First-principles data

Compound, Case, Theory, Remark, Result
the gas-phase reaction Co(SiCl3)(CO)4 → Co(CO)4 + SiCl3, -, CCSD(T)//PBE0-D3(BJ), not checked against measurements; a large T1 diagnostic, bond dissociation enthalpy at 298 K 270.4 kJ mol⁻¹
gas-phase reaction SiF3I → SiF3 + I, -, ωB97M-V//PBE0-D3(BJ), -, "bond dissociation enthalpy at 298 K 325.2 kJ mol⁻¹; reaction Gibbs energy, ΔrG, at T = 298 K and p = 1 bar 285 kJ mol⁻¹; reaction Gibbs energy, ΔrG, at T = 500 K and p = 1 bar 258 kJ mol⁻¹; reaction Gibbs energy, ΔrG, at T = 700 K and p = 1 bar 231 kJ mol⁻¹"
gas-phase reaction Si(OH)2 → Si(OH) + OH, -, PBE0-D3(BJ), not checked against measurements, bond dissociation enthalpy at 298 K 507.0 kJ mol⁻¹; ΔS_rxn at 298 K and 1 bar 152 J/(mol K)
gas-phase reaction V(NtBu)(NEt2)3 → V(NtBu)(NEt2)2 + NEt2, -, ωB97M-V//PBE0-D3(BJ), not checked against measurements, "bond dissociation enthalpy at 298 K 264.9 kJ mol⁻¹; reaction Gibbs energy, ΔrG, at T = 298 K and p = 1 bar 196 kJ mol⁻¹; reaction Gibbs energy, ΔrG, at T = 500 K and p = 1 bar 149 kJ mol⁻¹; reaction Gibbs energy, ΔrG, at T = 700 K and p = 1 bar 103 kJ mol⁻¹"
gas-phase reaction PbCl2 → PbCl + Cl, -, PBE0-D3(BJ), spin-orbit coupling is treated only roughly, bond dissociation enthalpy at 298 K 327.4 kJ mol⁻¹; ΔS_rxn at 298 K and 1 bar 112 J/(mol K)
gas-phase reaction BF3(AsH3) → BF3 + AsH3, -, CCSD(T)//PBE0-D3(BJ), a ligand is only loosely held, bond dissociation enthalpy at 298 K 5.8 kJ mol⁻¹
gas-phase reaction HfCl3(NH2) → HfCl3 + NH2, -, ωB97M-V//PBE0-D3(BJ), not checked against measurements, "bond dissociation enthalpy at 298 K 446.7 kJ mol⁻¹; reaction Gibbs energy, ΔrG, at T = 298 K and p = 1 bar 405 kJ mol⁻¹; reaction Gibbs energy, ΔrG, at T = 500 K and p = 1 bar 377 kJ mol⁻¹; reaction Gibbs energy, ΔrG, at T = 700 K and p = 1 bar 349 kJ mol⁻¹"
gas-phase reaction GeH3(OiPr) → GeH2(OiPr) + H, -, ωB97M-V//PBE0-D3(BJ), -, "bond dissociation enthalpy at 298 K 341.1 kJ mol⁻¹; reaction Gibbs energy, ΔrG, at T = 298 K and p = 1 bar 306 kJ mol⁻¹; reaction Gibbs energy, ΔrG, at T = 500 K and p = 1 bar 282 kJ mol⁻¹; reaction Gibbs energy, ΔrG, at T = 700 K and p = 1 bar 256 kJ mol⁻¹"
the gas-phase reaction ZrF3Cl → ZrF3 + Cl, -, r2SCAN-D4//PBE0-D3(BJ), not checked against measurements, bond dissociation enthalpy at 298 K 497.8 kJ mol⁻¹
gas-phase reaction Pb(NMe2)4 → Pb(NMe2)3 + NMe2, -, PBE0-D3(BJ), not checked against measurements, bond dissociation enthalpy at 298 K 72.3 kJ mol⁻¹; ΔS_rxn at 298 K and 1 bar 207 J/(mol K)
the gas-phase reaction Sn(tfac)2 → Sn(tfac) + tfac, tfac: trifluoroacetylacetonato, PBE0-D3(BJ), not checked against measurements, bond dissociation enthalpy at 298 K 355.7 kJ mol⁻¹; ΔS_rxn at 298 K and 1 bar 227 J/(mol K)
the gas-phase reaction VCl3(OSiMe3) → VCl3 + OSiMe3, -, r2SCAN-D4//PBE0-D3(BJ), not checked against measurements, bond dissociation enthalpy at 298 K 406.0 kJ mol⁻¹
gas-phase reaction TeF → Te + F, -, ωB97M-V//PBE0-D3(BJ), spin-orbit coupling is treated only roughly, "bond dissociation enthalpy at 298 K 344.8 kJ mol⁻¹; reaction Gibbs energy, ΔrG, at T = 298 K and p = 1 bar 315 kJ mol⁻¹; reaction Gibbs energy, ΔrG, at T = 500 K and p = 1 bar 294 kJ mol⁻¹; reaction Gibbs energy, ΔrG, at T = 700 K and p = 1 bar 273 kJ mol⁻¹"
the gas-phase reaction PH2(CF3) → PH2 + CF3, -, PBE0-D3(BJ), -, bond dissociation enthalpy at 298 K 288.1 kJ mol⁻¹; ΔS_rxn at 298 K and 1 bar 165 J/(mol K)
gas-phase reaction SiH3(SH) → SiH3 + SH, -, CCSD(T)//PBE0-D3(BJ), not checked against measurements, bond dissociation enthalpy at 298 K 361.5 kJ mol⁻¹
gas-phase reaction MoO2Cl2(SMe2) → MoO2Cl2 + Me2S, -, PBE0-D3(BJ), this method missed its lab check, bond dissociation enthalpy at 298 K 59.8 kJ mol⁻¹; ΔS_rxn at 298 K and 1 bar 162 J/(mol K)